{"formula": "Ga4AlP2As3", "sg": "No. 44", "xc": "M06-SX", "computed maximum gap around the Fermi energy [eV]": 2.120, "computed gap between the highest occupied and lowest unoccupied levels [eV]": 2.120}
{"formula": "Ta3MoAs3P", "sg": "Cm", "case": "neutral Ta vacancy (site 1 of 3), 24-atom cell", "xc": "r2SCAN", "average DOS within approximately ±0.4 eV of the Fermi level [states/eV per atom]": 0.333}
{"formula": "intermetallic CoNiCu2", "sg": "No. 166", "xc": "optB88-vdW", "average DOS within approximately ±0.2 eV of the Fermi level [states/eV per atom]": 0.942, "Fermi velocity averaged over the Fermi surface [10⁵ m/s]": 3.122, "spin polarisation in the vicinity of the Fermi level [%]": -54.00, "largest atomic spin magnetic moment [μB]": 1.476}
{"formula": "intermetallic Y6PdBi2", "sg": "No. 189", "xc": "SOGGA", "remark": "doubtful: it includes the strain energy of another functional's geometry", "enthalpy of formation [eV atom⁻¹]": -0.64}
{"formula": "Mg9InSn2", "sg": "P4/mmm", "case": "Tl substituting for In, 1 in 4", "xc": "r²SCAN+SOC", "remark": "doubtful: it includes the strain energy of another functional's geometry", "energy of substitution [eV]": 0.16}
{"formula": "intermetallic TiZn6", "sg": "No. 166", "case": "neutral titanium-on-zinc antisite defect (next to 3 Ti and 8 Zn), 28-atom cell, Zn-rich", "xc": "MS0", "remark": "doubtful: it includes the strain energy of another functional's geometry", "energy of formation [eV]": 1.78}
{"formula": "intermetallic TaPd14Cu", "sg": "No. 123", "case": "neutral copper-on-palladium antisite defect (site 3 of 5), 32-atom cell, from the pure elements", "xc": "r²SCAN+SOC", "remark": "doubtful: it includes the strain energy of another functional's geometry", "energy of formation [eV]": 0.03}
{"formula": "YTe2 (yttrium telluride)", "case": "(100) thin film, about 11 Å thick", "xc": "HSEsol", "remark": "doubtful", "average DOS within approximately ±0.2 eV of the Fermi level [states/eV per atom]": 0.297}
{"formula": "Hf2N2Se (100)", "sg": "No. 71", "case": "12.4 Å film", "xc": "r2SCAN", "CBM depth below vacuum [eV]": 3.14}
{"formula": "PtGeTe (001)", "sg": "No. 198", "case": "9.4 Å film", "xc": "EV93", "CBM depth below vacuum [eV]": 4.13}
{"formula": "Pb8S3Se3Te2", "sg": "Pm", "case": "neutral Pb vacancy (site 3 of 8), 32-atom cell, from the pure elements", "xc": "LDA", "remark": "doubtful: it includes the strain energy of another functional's geometry", "energy of formation [eV]": 2.17}
{"formula": "V-phase Sc2AlSi2", "case": "neutral silicon-on-scandium antisite defect, 30-atom cell, from the pure elements", "xc": "HSE06", "remark": "doubtful: it includes the strain energy of another functional's geometry", "energy of formation [eV]": 3.96}
{"formula": "Au2SnBi", "sg": "P-6m2", "case": "(11-20) surface, 6.7 Å film", "xc": "r2SCAN", "average DOS within approximately ±0.2 eV of the Fermi level [states/eV per atom]": 0.462}
{"formula": "intermetallic MoPtPd", "sg": "No. 44", "xc": "HISS", "computed band gap E_g [eV]": 0.00}
{"formula": "intermetallic Co4Ni", "sg": "No. 87", "xc": "MEAM (force field)", "remark": "without LO-TO splitting", "top zone-centre optical mode [cm^-1]": 295}
{"formula": "Cd2SeTe (100)", "sg": "No. 129", "case": "6.2 Å film", "xc": "vdW-DF3-opt2", "remark": "doubtful", "average DOS within approximately ±0.2 eV of the Fermi level [states/eV per atom]": 0.397}
{"formula": "Th3P4-type La3S4", "case": "carbon substituting for sulfur, 1 in 16", "xc": "vdW-DF2", "remark": "doubtful: the average over energy may be far from the value at the Fermi level itself, and can even change the other way", "average DOS within approximately ±0.4 eV of the Fermi level [states/eV per atom]": 0.665}
{"formula": "La5NO2S4", "sg": "No. 2", "case": "silicon substituting for nitrogen, 1 in 4", "xc": "HISS", "computed gap between the highest occupied and lowest unoccupied levels [eV]": 1.070, "total spin magnetic moment of the cell [μB]": 1, "largest atomic spin magnetic moment [μB]": 0.412}
{"formula": "MoSi2-type Cr2Al", "case": "rhenium substituting for chromium, 1 in 18", "xc": "r2SCAN", "average DOS within approximately ±0.4 eV of the Fermi level [states/eV per atom]": 0.695}
{"formula": "Cd2SnSiP4 (100)", "sg": "No. 82", "case": "8.6 Å film", "xc": "PBEsol", "γ_surf [J/m2]": 0.84}
{"formula": "Y2Sc5AlN8", "sg": "C2/m", "case": "P substituting for N (next to 4 Sc and 2 Y), 1 in 16", "xc": "LDA", "remark": "doubtful: it includes the strain energy of another functional's geometry", "energy of substitution [eV]": 4.26}
{"formula": "Fe3Co4Ge2", "sg": "P-3m1", "case": "In substituting for Ge, 1 in 8", "xc": "r²SCAN+rVV10", "average DOS within approximately ±0.4 eV of the Fermi level [states/eV per atom]": 0.382, "spin polarisation in the vicinity of the Fermi level [%]": -21.58, "total spin magnetic moment of the cell [μB]": 58.93, "largest atomic spin magnetic moment [μB]": 3.108}
{"formula": "Ta2NbGe2 (tantalum niobium germanide)", "sg": "No. 127", "xc": "WC", "average DOS within approximately ±0.2 eV of the Fermi level [states/eV per atom]": 0.565}
{"formula": "BaZnSi", "sg": "P63/mmc", "case": "(11-20) surface, 6.4 Å film", "xc": "HSE06", "remark": "doubtful", "computed band gap E_g [eV]": 0.23}